Relaxed structures from a DFT study of one Ga atom on free-standing monolayer 1H-MoSe2 with O in place of one Se of the upper face

They can include metastable forms and reference structures, such as a clean host or a free molecule. Learned potentials proposed many of the starting structures, and made any amorphous part.

A slab (GaMo27OSe53, net moment 1 μB), relaxed in r2SCAN+rVV10:
82
Lattice="14.8664 8.5831 0 -14.8664 8.5831 0 0 0 17" pbc="T T F"
Se -14.864 8.581 6.131
Se -4.96 2.864 6.338
Se -1.659 2.859 6.314
Se 1.671 2.854 6.3
Se -9.902 5.716 6.328
Se -3.304 5.713 6.349
Se 0.006 5.723 6.333
Se 3.312 5.716 6.348
Se -11.556 8.595 6.297
Se -8.256 8.583 6.344
Se 1.659 8.578 6.349
Se 11.563 8.588 6.314
Se -9.898 11.444 6.338
Se -6.601 11.44 6.35
Se -3.293 11.44 6.349
Se 0.007 11.432 6.339
Se 3.305 11.439 6.343
Se -4.951 14.299 6.334
Se -1.637 14.292 6.302
Se 1.645 14.292 6.299
Se -6.603 5.722 6.35
Se 6.614 5.721 6.352
Se -4.95 8.58 6.355
Se -1.649 8.578 6.352
Se 4.961 8.579 6.355
Se 8.268 8.588 6.351
Se 6.609 11.439 6.35
Mo -1.575 0.91 7.9
Mo -13.274 9.498 7.895
Mo 0.004 15.329 7.897
Mo -6.605 3.812 8.006
Mo -3.308 3.793 7.993
Mo 0.022 3.792 7.965
Mo 3.304 3.791 7.99
Mo -11.578 6.686 7.955
Mo -8.265 6.677 7.997
Mo -4.95 6.67 8.009
Mo -1.647 6.662 8.001
Mo 1.654 6.665 8
Mo 4.96 6.668 8.008
Mo 8.275 6.675 8.001
Mo -9.926 9.533 7.987
Mo -6.608 9.534 8.008
Mo -3.296 9.536 8.009
Mo 0.006 9.533 8.004
Mo 3.306 9.537 8.008
Mo 6.615 9.534 8.009
Mo 9.93 9.553 7.994
Mo -8.254 12.394 8.004
Mo -4.946 12.402 8
Mo -1.629 12.409 7.991
Mo 1.648 12.408 7.987
Mo 4.951 12.4 7.997
Mo -3.273 15.252 7.966
O -14.858 8.58 8.952
Se -1.606 2.803 9.62
Se 1.628 2.784 9.618
Se -9.937 5.737 9.637
Se 0.009 5.69 9.642
Se -11.641 8.585 9.606
Se 11.637 8.572 9.623
Se -4.922 14.314 9.644
Se -1.598 14.362 9.62
Se 1.612 14.369 9.605
Se -4.95 2.859 9.661
Se -6.614 5.724 9.659
Se -3.295 5.7 9.656
Se 3.302 5.699 9.653
Se 6.62 5.72 9.66
Se -8.278 8.582 9.653
Se -4.951 8.581 9.664
Se -1.645 8.573 9.66
Se 1.655 8.573 9.66
Se 4.96 8.579 9.664
Se 8.284 8.586 9.655
Se -9.913 11.432 9.651
Se -6.598 11.445 9.66
Se 6.601 11.447 9.659
Se -3.284 11.456 9.654
Se 0.011 11.45 9.652
Se 3.295 11.459 9.654
Ga -0.492 0.284 10.869

A slab (GaMo27OSe53, net moment 1 μB), relaxed in r2SCAN+rVV10:
82
Lattice="14.8664 8.5831 0 -14.8664 8.5831 0 0 0 17" pbc="T T F"
Se -0.006 0.02 6.131
Se -4.971 2.883 6.339
Se -1.673 2.877 6.301
Se 1.656 2.881 6.314
Se 4.958 2.886 6.339
Se -9.916 5.739 6.334
Se -3.314 5.737 6.35
Se -0.008 5.745 6.334
Se 9.899 5.739 6.329
Se -11.564 8.612 6.314
Se 8.253 8.606 6.345
Se 11.553 8.617 6.298
Se -3.307 11.463 6.345
Se -0.009 11.455 6.339
Se 3.291 11.463 6.35
Se -1.647 14.315 6.299
Se 1.635 14.314 6.301
Se -6.616 5.744 6.352
Se 3.302 5.735 6.351
Se 6.601 5.745 6.351
Se -8.269 8.61 6.351
Se -4.963 8.602 6.356
Se -1.66 8.601 6.35
Se 1.647 8.6 6.352
Se 4.948 8.603 6.356
Se -6.611 11.462 6.351
Se 6.598 11.463 6.35
Mo -1.595 0.937 7.896
Mo 1.572 0.931 7.899
Mo -0.006 15.352 7.896
Mo -6.615 3.834 8.005
Mo -3.306 3.812 7.991
Mo -0.023 3.814 7.966
Mo 3.306 3.814 7.994
Mo 6.603 3.836 8.007
Mo -8.276 6.698 8.002
Mo -4.962 6.691 8.009
Mo -1.655 6.688 8.001
Mo 1.643 6.685 8.002
Mo 4.948 6.693 8.01
Mo 8.262 6.7 7.998
Mo 11.576 6.707 7.956
Mo -9.931 9.575 7.993
Mo -6.616 9.557 8.01
Mo -3.308 9.56 8.008
Mo -0.008 9.556 8.005
Mo 3.293 9.559 8.009
Mo 6.605 9.557 8.008
Mo 9.922 9.557 7.988
Mo -4.953 12.423 7.998
Mo -1.649 12.433 7.988
Mo 1.628 12.432 7.991
Mo 4.944 12.424 8.001
Mo 3.271 15.275 7.966
O -0.011 0.017 8.953
Se -1.63 2.806 9.619
Se 1.604 2.824 9.621
Se -0.011 5.711 9.643
Se -9.946 5.754 9.643
Se 9.935 5.76 9.637
Se -11.64 8.595 9.621
Se 11.638 8.608 9.606
Se -1.613 14.393 9.606
Se 1.595 14.387 9.619
Se -4.956 2.871 9.652
Se 4.948 2.88 9.662
Se -6.622 5.743 9.661
Se -3.304 5.721 9.654
Se 3.292 5.722 9.656
Se 6.612 5.747 9.66
Se -8.286 8.609 9.656
Se -4.961 8.602 9.665
Se -1.657 8.596 9.661
Se 1.642 8.596 9.661
Se 4.949 8.604 9.665
Se 8.276 8.605 9.655
Se -6.604 11.471 9.66
Se -3.297 11.483 9.654
Se -0.012 11.474 9.652
Se 3.282 11.48 9.654
Se 6.595 11.468 9.661
Ga 0.483 0.302 10.869

A slab (GaMo27OSe53, net moment 1 μB), relaxed in r2SCAN+rVV10:
82
Lattice="14.8664 8.5831 0 -14.8664 8.5831 0 0 0 17" pbc="T T F"
Ga -0.001 15.085 5.81
Se -0.001 0.077 7.534
Se -1.677 2.877 7.803
Se 1.675 2.877 7.802
Se -9.897 5.722 7.844
Se -0.001 5.73 7.845
Se 9.895 5.722 7.844
Se -11.546 8.615 7.792
Se 11.544 8.615 7.792
Se -0.001 11.396 7.83
Se -1.672 14.272 7.812
Se 1.67 14.272 7.812
Se -4.972 2.874 7.853
Se 4.97 2.874 7.853
Se -6.609 5.724 7.873
Se -3.313 5.724 7.864
Se 3.311 5.724 7.864
Se 6.607 5.724 7.873
Se -8.255 8.587 7.865
Se -4.963 8.576 7.878
Se -1.663 8.568 7.87
Se 1.661 8.568 7.87
Se 4.961 8.576 7.878
Se 8.253 8.587 7.865
Se -6.606 11.441 7.873
Se -3.313 11.422 7.855
Se 3.311 11.422 7.855
Se 6.604 11.441 7.873
Mo -1.572 0.913 9.376
Mo 1.57 0.913 9.376
Mo -0.001 15.417 9.357
Mo -6.611 3.815 9.526
Mo -3.302 3.802 9.501
Mo -0.001 3.79 9.462
Mo 3.3 3.802 9.501
Mo 6.609 3.815 9.526
Mo -11.57 6.717 9.456
Mo -8.27 6.678 9.519
Mo -4.957 6.669 9.534
Mo -1.654 6.659 9.519
Mo 1.652 6.659 9.519
Mo 4.955 6.669 9.534
Mo 8.268 6.678 9.519
Mo 11.568 6.717 9.456
Mo -9.932 9.546 9.497
Mo -6.613 9.536 9.532
Mo -3.31 9.534 9.528
Mo -0.001 9.522 9.516
Mo 3.308 9.534 9.528
Mo 6.611 9.536 9.532
Mo 9.929 9.546 9.497
Mo -4.942 12.404 9.514
Mo -1.632 12.36 9.488
Mo 1.63 12.36 9.488
Mo 4.94 12.404 9.514
O -0.001 0.025 10.358
Se -1.615 2.769 11.105
Se 1.613 2.769 11.105
Se -11.671 8.602 11.105
Se 11.669 8.602 11.105
Se -1.579 14.382 11.065
Se 1.577 14.382 11.065
Se -4.942 2.854 11.168
Se 4.94 2.854 11.168
Se -9.959 5.749 11.151
Se -6.621 5.723 11.184
Se -3.295 5.694 11.178
Se -0.001 5.674 11.156
Se 3.293 5.694 11.178
Se 6.619 5.723 11.184
Se 9.957 5.749 11.151
Se -8.292 8.588 11.173
Se -4.959 8.581 11.19
Se -1.652 8.568 11.177
Se 1.65 8.568 11.177
Se 4.957 8.58 11.19
Se 8.29 8.588 11.173
Se -0.001 11.445 11.165
Se -6.597 11.452 11.179
Se -3.284 11.459 11.171
Se 3.282 11.46 11.171
Se 6.595 11.453 11.179

A slab (GaMo27OSe53, net moment 1 μB), relaxed in r2SCAN+rVV10:
82
Lattice="14.8664 8.5831 0 -14.8664 8.5831 0 0 0 17" pbc="T T F"
Ga 1.779 1.027 5.811
Se 14.776 8.531 7.53
Se -1.711 2.847 7.79
Se 1.649 2.882 7.809
Se 4.975 2.872 7.829
Se -0.03 5.723 7.842
Se 9.881 5.705 7.844
Se -11.546 8.57 7.809
Se 11.514 8.583 7.801
Se -1.677 14.262 7.801
Se 1.61 14.261 7.79
Se 4.94 14.28 7.843
Se -6.629 5.713 7.872
Se -3.332 5.712 7.864
Se 3.296 5.728 7.853
Se 6.593 5.725 7.869
Se -8.258 8.574 7.853
Se -4.969 8.568 7.877
Se -1.675 8.569 7.872
Se 1.633 8.57 7.872
Se 4.936 8.579 7.877
Se 8.231 8.576 7.863
Se -6.612 11.43 7.869
Se -3.324 11.423 7.863
Se -0.026 11.412 7.852
Se 3.28 11.425 7.864
Se 6.583 11.432 7.872
Se 9.869 11.438 7.852
Mo 1.492 0.862 9.353
Mo 13.268 9.473 9.374
Mo -0.029 15.336 9.374
Mo -3.324 3.78 9.496
Mo -0.054 3.776 9.454
Mo 3.324 3.803 9.486
Mo 6.597 3.809 9.515
Mo 1.631 6.647 9.513
Mo -8.295 6.672 9.513
Mo -4.975 6.659 9.531
Mo -1.672 6.653 9.518
Mo 4.933 6.669 9.527
Mo 8.25 6.672 9.518
Mo 11.561 6.675 9.461
Mo -6.625 9.521 9.527
Mo -3.32 9.526 9.533
Mo -0.021 9.521 9.525
Mo 3.28 9.529 9.531
Mo 6.59 9.528 9.533
Mo 9.901 9.528 9.5
Mo -9.912 9.561 9.487
Mo -4.963 12.392 9.518
Mo -1.665 12.394 9.5
Mo 1.612 12.398 9.496
Mo 4.926 12.393 9.518
Mo 8.235 12.387 9.526
Mo 3.242 15.233 9.454
O 14.824 8.558 10.355
Se -1.636 2.746 11.103
Se 1.6 2.745 11.062
Se -0.023 5.655 11.149
Se -11.69 8.598 11.063
Se 11.639 8.582 11.103
Se 4.885 14.32 11.15
Se -1.614 14.371 11.103
Se 1.56 14.376 11.104
Se 4.932 2.848 11.163
Se -6.643 5.715 11.179
Se -3.314 5.679 11.172
Se 3.278 5.683 11.169
Se 6.598 5.716 11.176
Se 9.93 5.733 11.154
Se -8.306 8.581 11.17
Se -4.974 8.569 11.189
Se -1.668 8.559 11.183
Se 1.628 8.556 11.178
Se 4.934 8.574 11.189
Se 8.266 8.576 11.177
Se -6.617 11.44 11.176
Se -0.023 11.448 11.167
Se 6.577 11.443 11.184
Se 9.902 11.422 11.167
Se -3.306 11.453 11.177
Se 3.26 11.457 11.172

A slab (GaMo27OSe53, net moment 1 μB), relaxed in r2SCAN+rVV10:
82
Lattice="14.8664 8.5831 0 -14.8664 8.5831 0 0 0 17" pbc="T T F"
Ga -0.001 3.796 5.86
Se -0.001 17.104 7.519
Se -1.712 2.799 7.749
Se 1.709 2.8 7.749
Se -6.623 5.704 7.826
Se -3.335 5.713 7.792
Se 3.333 5.714 7.792
Se 6.62 5.704 7.826
Se -0.001 5.76 7.775
Se -11.561 8.553 7.76
Se -8.266 8.564 7.822
Se -4.967 8.57 7.831
Se -1.668 8.576 7.816
Se 1.666 8.577 7.816
Se 4.965 8.571 7.831
Se 8.264 8.564 7.822
Se 11.558 8.552 7.759
Se -9.888 11.427 7.805
Se -6.604 11.42 7.827
Se -3.306 11.424 7.819
Se -0.001 11.411 7.807
Se 3.304 11.424 7.819
Se 6.602 11.421 7.827
Se 9.886 11.427 7.805
Se -4.962 14.275 7.803
Se -1.647 14.26 7.764
Se 1.645 14.26 7.764
Se 4.959 14.275 7.803
Mo -13.331 9.419 9.331
Mo 13.327 9.418 9.331
Mo -0.001 15.336 9.342
Mo -3.314 3.798 9.438
Mo -0.001 3.773 9.37
Mo 3.312 3.799 9.438
Mo -3.283 15.242 9.424
Mo 3.281 15.242 9.424
Mo -1.682 6.649 9.45
Mo 1.68 6.649 9.45
Mo -8.278 6.657 9.476
Mo -4.962 6.653 9.476
Mo 4.96 6.653 9.476
Mo 8.276 6.657 9.476
Mo -9.945 9.518 9.454
Mo -6.62 9.518 9.486
Mo -3.307 9.524 9.481
Mo -0.001 9.51 9.47
Mo 3.305 9.525 9.481
Mo 6.618 9.519 9.486
Mo 9.943 9.517 9.454
Mo -8.255 12.375 9.478
Mo -4.949 12.382 9.478
Mo -1.639 12.384 9.458
Mo 1.637 12.384 9.458
Mo 4.947 12.382 9.478
Mo 8.253 12.375 9.478
O -0.002 17.124 10.358
Se -1.604 2.748 11.02
Se 1.602 2.748 11.02
Se -6.62 5.703 11.133
Se -3.298 5.678 11.118
Se -0.001 5.653 11.061
Se 3.296 5.678 11.118
Se 6.618 5.703 11.133
Se -1.654 8.546 11.123
Se 1.652 8.546 11.123
Se -11.68 8.568 11.064
Se -8.3 8.568 11.127
Se -4.962 8.562 11.137
Se 4.959 8.562 11.137
Se 8.298 8.568 11.127
Se 11.678 8.568 11.064
Se -9.936 11.42 11.114
Se -6.605 11.428 11.139
Se -3.287 11.443 11.132
Se -0.001 11.43 11.121
Se 3.285 11.443 11.132
Se 6.603 11.429 11.139
Se 9.934 11.419 11.114
Se -4.916 14.304 11.117
Se 4.914 14.304 11.117
Se -1.591 14.356 11.067
Se 1.589 14.356 11.067

A slab (GaMo27OSe53, net moment 1 μB), relaxed in r2SCAN+rVV10:
82
Lattice="14.8664 8.5831 0 -14.8664 8.5831 0 0 0 17" pbc="T T F"
Se 0.189 17.012 6.646
Se 1.922 14.132 6.737
Se -1.66 3.237 6.788
Se -4.978 2.924 6.94
Se 9.708 5.636 6.877
Se -9.782 5.689 6.901
Se -6.576 5.771 6.95
Se -3.342 5.892 6.936
Se 0.003 5.879 6.93
Se 11.393 8.465 6.886
Se -11.487 8.562 6.884
Se -8.254 8.605 6.946
Se 3.379 11.389 6.935
Se 0.005 11.48 6.928
Se -1.632 14.41 6.929
Se 1.578 2.821 6.956
Se 4.903 2.871 6.954
Se 3.256 5.716 6.971
Se 6.516 5.714 6.969
Se 1.66 8.631 6.958
Se 4.953 8.562 6.968
Se 8.221 8.574 6.965
Se -4.972 8.675 6.957
Se -1.664 8.68 6.957
Se -6.677 11.447 6.967
Se 6.641 11.429 6.955
Se -3.321 11.514 6.954
Mo 0.455 15.114 8.415
Ga -2.154 1.717 8.525
Mo 13.338 7.971 8.456
Mo -13.221 9.37 8.496
Mo 3.413 15.192 8.526
Mo 3.239 3.786 8.611
Mo 6.538 3.814 8.63
Mo -6.601 3.858 8.61
Mo -3.379 4.017 8.593
Mo -0.013 3.999 8.583
Mo 11.229 6.541 8.585
Mo 8.175 6.638 8.628
Mo -8.227 6.697 8.601
Mo 1.638 6.74 8.623
Mo 4.899 6.667 8.637
Mo -4.97 6.787 8.62
Mo -1.665 6.786 8.613
Mo -9.922 9.538 8.596
Mo 3.325 9.534 8.623
Mo 6.597 9.527 8.627
Mo -6.64 9.564 8.625
Mo -3.318 9.625 8.619
Mo 0.008 9.606 8.609
Mo 9.853 9.596 8.601
Mo -5.024 12.404 8.621
Mo 1.725 12.381 8.563
Mo 5.003 12.392 8.596
Mo -1.632 12.458 8.579
O 0.264 16.879 9.489
Se -1.562 14.502 10.114
Se 1.524 2.728 10.179
Se -9.85 5.718 10.248
Se -11.591 8.525 10.209
Se 11.522 8.504 10.232
Se 0.016 11.527 10.241
Se 4.88 2.843 10.276
Se -4.962 2.921 10.264
Se -1.653 3.157 10.336
Se 3.24 5.694 10.282
Se 6.525 5.711 10.3
Se -6.594 5.769 10.274
Se -0.007 5.841 10.285
Se -3.334 5.866 10.286
Se -8.288 8.595 10.274
Se 1.648 8.64 10.282
Se 4.949 8.577 10.295
Se 8.251 8.586 10.277
Se -4.967 8.673 10.29
Se -1.655 8.681 10.275
Se -6.67 11.447 10.289
Se 3.346 11.443 10.258
Se -3.286 11.539 10.261
Se 6.628 11.453 10.27
Se 1.821 14.262 10.264
Se 9.753 5.659 10.354

A slab (GaMo27OSe53, net moment 1 μB), relaxed in r2SCAN+rVV10:
82
Lattice="14.8664 8.5831 0 -14.8664 8.5831 0 0 0 17" pbc="T T F"
Se 0.371 16.948 6.335
Se -1.777 3.316 6.45
Se 1.78 2.913 6.718
Se 0.022 5.871 6.838
Se -11.396 8.567 6.787
Se 1.741 14.209 6.797
Se -9.837 5.69 6.903
Se -3.351 5.837 6.923
Se 3.311 5.783 6.914
Se -8.191 8.578 6.935
Se -9.848 11.461 6.901
Se -6.578 5.717 6.973
Se 6.589 5.734 6.995
Se 9.82 5.69 7.016
Se -4.935 8.632 7.002
Se 4.946 8.597 6.978
Se -1.666 8.661 6.986
Se 1.633 8.654 6.961
Se -6.6 11.442 7.005
Se 3.313 11.435 6.959
Se 6.614 11.427 6.975
Se 9.871 11.385 6.987
Se -3.298 11.504 7.044
Se -0.052 11.503 6.992
Se -1.747 14.389 7.043
Se 8.264 8.564 7.058
Se 11.613 8.55 7.255
Ga -0.886 1.444 7.353
Mo 0.058 3.857 8.332
Mo -13.138 9.504 8.305
Mo 0.213 15.317 8.42
Mo 3.309 3.815 8.504
Mo -3.346 3.864 8.502
Mo -11.528 6.676 8.488
Mo -9.882 9.534 8.546
Mo 6.584 3.811 8.632
Mo -8.243 6.68 8.598
Mo -4.946 6.709 8.639
Mo -1.644 6.695 8.577
Mo 1.636 6.709 8.573
Mo 4.92 6.683 8.627
Mo -6.609 9.532 8.65
Mo -0.005 9.587 8.644
Mo 3.289 9.551 8.632
Mo 1.66 12.433 8.594
Mo 4.962 12.406 8.608
Mo 8.255 12.394 8.638
Mo 8.197 6.636 8.707
Mo 6.568 9.539 8.657
Mo -3.3 9.577 8.678
Mo -4.997 12.391 8.699
Mo -1.646 12.492 8.677
Mo 11.301 6.611 8.787
Mo 9.865 9.533 8.757
Mo 13.163 8.618 9.242
O -14.62 8.504 9.43
Se -1.612 2.582 9.882
Se 1.588 2.77 10.023
Se -11.625 8.605 10.111
Se 4.89 2.842 10.222
Se -0.005 5.617 10.156
Se -3.263 5.693 10.238
Se 3.245 5.68 10.225
Se -9.93 5.757 10.224
Se 1.692 14.391 10.201
Se -1.546 14.605 10.237
Se -4.913 2.935 10.288
Se -6.61 5.737 10.281
Se 6.51 5.694 10.321
Se -8.296 8.577 10.265
Se -4.952 8.593 10.322
Se -1.634 8.573 10.289
Se 1.634 8.582 10.279
Se 4.906 8.581 10.302
Se -6.668 11.412 10.322
Se -3.279 11.497 10.341
Se 0.017 11.519 10.3
Se 3.294 11.479 10.269
Se 6.588 11.466 10.295
Se 8.144 8.58 10.353
Se -5.122 14.2 10.442
Se 11.195 8.455 10.665

A slab (GaMo27OSe53, net moment 1 μB), relaxed in r2SCAN+rVV10:
82
Lattice="14.8664 8.5831 0 -14.8664 8.5831 0 0 0 17" pbc="T T F"
Se 0.01 0.026 5.469
Se -1.668 2.846 5.736
Se 1.663 2.866 5.726
Se 9.905 5.731 5.736
Se -11.562 8.594 5.724
Se 11.572 8.564 5.73
Se -3.295 11.433 5.749
Se -1.629 14.305 5.688
Se 1.647 14.299 5.696
Se 4.96 2.867 5.772
Se -6.61 5.709 5.808
Se -3.311 5.707 5.795
Se -0.005 5.73 5.773
Se 3.301 5.729 5.794
Se 6.603 5.731 5.796
Se -8.264 8.576 5.786
Se -4.96 8.57 5.799
Se -1.659 8.58 5.795
Se 1.645 8.59 5.8
Se 4.949 8.591 5.814
Se 8.266 8.584 5.804
Se -6.61 11.44 5.788
Se -0.024 11.447 5.767
Se 6.6 11.437 5.811
Se 9.903 11.426 5.793
Se 3.28 11.452 5.805
Se 4.958 14.296 5.775
Mo 1.551 0.9 7.301
Mo 13.328 9.456 7.307
Mo 0.016 15.397 7.256
Mo -3.296 3.778 7.435
Mo -0.003 3.786 7.392
Mo 3.293 3.795 7.424
Mo 6.604 3.816 7.443
Mo -8.277 6.674 7.449
Mo -1.656 6.662 7.446
Mo 1.64 6.671 7.449
Mo 8.283 6.665 7.443
Mo -9.937 9.539 7.42
Mo -6.615 9.532 7.448
Mo 9.954 9.512 7.436
Mo -3.308 9.551 7.445
Mo -0.015 9.551 7.445
Mo -4.926 12.416 7.417
Mo 1.595 12.444 7.424
Mo -1.697 12.452 7.382
Mo -3.265 15.189 7.356
Mo 3.264 15.267 7.384
Mo -4.955 6.664 7.46
Mo 4.951 6.675 7.461
Mo 3.287 9.547 7.464
Mo 6.611 9.532 7.469
Mo 4.936 12.408 7.454
Mo 8.26 12.382 7.464
O 0.008 17.159 8.307
Se -1.606 2.744 9.037
Se 1.609 2.764 9.033
Se 11.72 8.512 9.027
Se -11.674 8.591 9.028
Se 1.533 14.416 9.039
Se 4.938 2.85 9.089
Se -6.619 5.717 9.114
Se -3.294 5.685 9.105
Se -0.007 5.675 9.086
Se 3.287 5.695 9.101
Se 6.621 5.718 9.107
Se -8.294 8.589 9.096
Se -4.958 8.587 9.107
Se -1.659 8.581 9.103
Se 1.63 8.588 9.112
Se 4.946 8.585 9.121
Se 8.299 8.572 9.106
Se 6.592 11.447 9.119
Se 9.938 11.409 9.106
Se -6.589 11.457 9.087
Se -3.29 11.494 9.089
Se -0.056 11.509 9.075
Se 3.25 11.485 9.099
Se -4.886 14.303 9.081
Se 4.898 14.331 9.087
Ga -1.569 14.417 9.359
Se -1.463 14.424 11.531

A slab (GaMo27OSe53, net moment 1 μB), relaxed in r2SCAN+rVV10:
82
Lattice="14.8664 8.5831 0 -14.8664 8.5831 0 0 0 17" pbc="T T F"
Se -2.146 14.102 6.553
Se 2.146 14.101 6.553
Se -0.001 11.332 6.918
Se -1.684 8.536 7.048
Se 1.683 8.535 7.048
Se -3.404 11.342 7.017
Se 3.404 11.342 7.017
Se -4.949 2.863 7.127
Se -1.661 2.902 7.08
Se 1.66 2.902 7.08
Se 4.948 2.863 7.127
Se -9.814 5.721 7.085
Se -6.596 5.711 7.125
Se -3.321 5.717 7.11
Se -0.001 5.727 7.088
Se 3.32 5.717 7.11
Se 6.595 5.711 7.125
Se 9.813 5.721 7.085
Se -11.595 8.637 7.106
Se -8.278 8.587 7.121
Se -5.002 8.551 7.103
Se 5.001 8.551 7.103
Se 8.277 8.587 7.121
Se 11.594 8.637 7.106
Se -6.652 11.425 7.104
Se 6.651 11.425 7.104
Se 0 17.123 7.143
Ga 0 14.4 7.243
Mo -1.677 12.347 8.536
Mo 1.676 12.347 8.536
Mo -1.589 1.049 8.744
Mo 1.588 1.049 8.745
Mo -1.656 6.674 8.746
Mo 1.655 6.674 8.746
Mo -3.322 9.505 8.721
Mo -0.001 9.507 8.658
Mo 3.321 9.505 8.721
Mo -4.975 12.381 8.725
Mo 4.974 12.381 8.725
Mo -3.31 15.238 8.668
Mo 3.309 15.238 8.668
Mo -6.6 3.809 8.786
Mo -3.295 3.827 8.778
Mo 0 3.833 8.752
Mo 3.294 3.827 8.778
Mo 6.599 3.81 8.786
Mo -8.244 6.678 8.779
Mo -4.959 6.669 8.781
Mo 4.959 6.669 8.781
Mo 8.243 6.678 8.779
Mo -9.935 9.539 8.777
Mo -6.625 9.531 8.776
Mo 6.624 9.531 8.776
Mo 9.934 9.539 8.778
Mo 0 15.704 9.314
O 0 0.39 9.91
Se 0 11.476 10.213
Se -3.253 11.454 10.314
Se 3.252 11.454 10.314
Se -1.701 14.245 10.341
Se 1.7 14.245 10.341
Se -4.939 2.856 10.439
Se -1.635 2.89 10.445
Se 1.634 2.89 10.445
Se 4.938 2.856 10.439
Se -6.608 5.718 10.447
Se -3.292 5.735 10.432
Se 0 5.737 10.408
Se 3.291 5.735 10.432
Se 6.607 5.718 10.447
Se -11.648 8.561 10.371
Se -8.283 8.585 10.441
Se -4.951 8.59 10.423
Se -1.633 8.603 10.371
Se 1.632 8.603 10.371
Se 4.95 8.59 10.423
Se 8.282 8.584 10.441
Se 11.647 8.562 10.371
Se -6.593 11.445 10.426
Se 6.593 11.445 10.426
Se -4.925 14.305 10.377
Se 4.924 14.305 10.377

A slab (GaMo27OSe53, net moment 1 μB), relaxed in r2SCAN+rVV10:
82
Lattice="14.8664 8.5831 0 -14.8664 8.5831 0 0 0 17" pbc="T T F"
Se -14.587 8.432 6.611
Se -11.388 8.531 6.846
Se 1.699 2.845 6.904
Se -1.689 3.071 6.919
Se -9.807 5.665 6.926
Se -3.288 5.952 6.893
Se 8.041 8.448 6.889
Se -8.181 8.55 6.946
Se 11.35 8.472 6.95
Se -9.891 11.402 6.945
Se 0.026 11.47 6.948
Se 1.782 14.205 6.854
Se -1.622 14.356 6.947
Se 6.531 5.648 6.964
Se -6.538 5.691 6.973
Se 3.28 5.692 6.967
Se 9.826 5.672 6.958
Se 0.004 5.768 6.963
Se 4.892 8.537 6.976
Se -4.931 8.648 6.977
Se 1.645 8.588 6.964
Se -1.623 8.673 6.966
Se -6.608 11.431 6.965
Se 3.35 11.404 6.951
Se 6.653 11.399 6.973
Se 10.009 11.367 7.05
Se -3.28 11.49 6.972
Ga -0.771 0.883 8.521
Mo -11.477 6.637 8.539
Mo -13.047 9.421 8.467
Mo 0.217 15.255 8.472
Mo 0.075 3.839 8.592
Mo 3.311 3.755 8.6
Mo -3.245 4.219 8.634
Mo -8.194 6.649 8.61
Mo 4.91 6.624 8.636
Mo 8.141 6.606 8.635
Mo -4.929 6.747 8.638
Mo 1.647 6.684 8.625
Mo -1.645 6.785 8.632
Mo 9.555 9.263 8.637
Mo -9.845 9.482 8.591
Mo -6.592 9.546 8.631
Mo 3.282 9.521 8.63
Mo 6.536 9.48 8.638
Mo -3.274 9.599 8.637
Mo 0.026 9.586 8.627
Mo 11.846 10.289 8.63
Mo -8.278 12.346 8.626
Mo -4.971 12.385 8.63
Mo 1.708 12.39 8.594
Mo 5.001 12.361 8.61
Mo 8.29 12.371 8.634
Mo -1.603 12.451 8.607
Mo -3.388 15.169 8.612
O -14.498 8.373 9.561
Se 1.661 2.721 10.21
Se -9.868 5.7 10.245
Se -11.511 8.521 10.224
Se 10.01 11.372 10.224
Se 1.734 14.319 10.224
Se -1.534 14.446 10.186
Se -1.651 3.041 10.3
Se 6.529 5.637 10.305
Se -6.564 5.701 10.283
Se 0.01 5.735 10.27
Se 3.266 5.657 10.279
Se -8.224 8.548 10.279
Se 4.884 8.539 10.297
Se 11.38 8.462 10.296
Se 1.642 8.587 10.294
Se -4.938 8.652 10.297
Se -1.613 8.674 10.301
Se -9.92 11.375 10.268
Se -6.614 11.431 10.296
Se 3.331 11.441 10.274
Se 6.632 11.418 10.284
Se -3.259 11.514 10.282
Se 0.039 11.505 10.273
Se -5.019 14.261 10.294
Se -3.283 5.947 10.382
Se 8.044 8.448 10.389

A slab (GaMo27OSe53, net moment 1 μB), relaxed in r2SCAN+rVV10:
82
Lattice="14.8664 8.5831 0 -14.8664 8.5831 0 0 0 17" pbc="T T F"
Se 0.42 16.824 6.386
Se -1.785 3.422 6.531
Ga -1.066 1.31 6.904
Se 1.703 2.875 6.916
Se 0.02 5.835 7.027
Se -11.438 8.561 6.973
Se 1.71 14.188 7.011
Se -6.616 5.734 7.117
Se 3.318 5.746 7.07
Se 6.618 5.734 7.137
Se -3.377 5.84 7.081
Se -8.224 8.586 7.099
Se -4.965 8.626 7.14
Se -1.67 8.632 7.115
Se 1.649 8.614 7.109
Se 4.95 8.579 7.129
Se -0.019 11.442 7.122
Se 3.312 11.417 7.116
Se 6.593 11.426 7.126
Se 9.845 11.43 7.104
Se -9.871 11.455 7.062
Se -6.602 11.457 7.14
Se -1.692 14.301 7.121
Se 4.996 14.272 7.073
Se 9.902 5.728 7.163
Se 8.252 8.576 7.157
Se -3.313 11.466 7.154
Se 11.613 8.617 7.321
Mo -0.023 3.816 8.532
Mo -13.234 9.452 8.469
Mo 0.102 15.287 8.585
Mo 3.286 3.791 8.671
Mo -3.349 3.865 8.66
Mo -1.661 6.695 8.728
Mo 1.652 6.681 8.731
Mo -9.912 9.539 8.714
Mo 3.31 15.247 8.668
Mo 6.592 3.816 8.777
Mo -8.271 6.684 8.761
Mo -4.98 6.712 8.786
Mo 4.94 6.665 8.775
Mo 8.25 6.673 8.824
Mo -6.622 9.55 8.795
Mo -0.005 9.542 8.781
Mo 3.295 9.53 8.786
Mo 6.584 9.528 8.799
Mo -3.309 9.557 8.804
Mo 9.85 9.568 8.831
Mo -4.972 12.403 8.817
Mo -1.64 12.415 8.792
Mo 1.657 12.387 8.76
Mo 4.947 12.396 8.77
Mo 8.235 12.41 8.775
Mo -3.344 15.234 8.852
Mo 13.299 9.204 9.214
O 0.174 17.062 9.599
Se 1.556 2.742 10.191
Se -1.639 2.859 10.285
Se -0.007 5.631 10.309
Se -11.675 8.602 10.274
Se 4.891 2.849 10.381
Se -4.94 2.928 10.409
Se -9.951 5.748 10.394
Se -6.634 5.738 10.435
Se -3.3 5.709 10.387
Se 3.263 5.66 10.384
Se -8.309 8.591 10.42
Se -1.648 8.564 10.432
Se 1.639 8.555 10.429
Se 4.928 8.563 10.448
Se 0.009 11.454 10.44
Se 3.294 11.451 10.436
Se 6.589 11.455 10.441
Se -1.53 14.394 10.386
Se 1.639 14.368 10.351
Se 6.572 5.709 10.452
Se -4.968 8.6 10.46
Se 8.21 8.593 10.482
Se -6.642 11.446 10.459
Se -3.289 11.469 10.464
Se -4.983 14.278 10.501
Se 11.396 8.519 10.614
